W2C [P-31m], Cd migration by the interstitial mechanism by DFT (r2SCAN) -> Bader charge of Cd (in the lowest state) 0.14 e, magnetic moment of Cd (in the lowest state) 0 μB, relaxation volume (in the lowest state) 17.2 Å³, shortest Cd-C distance (in the lowest state) 2.34 Å, shortest Cd-W distance (in the lowest state) 2.55 Å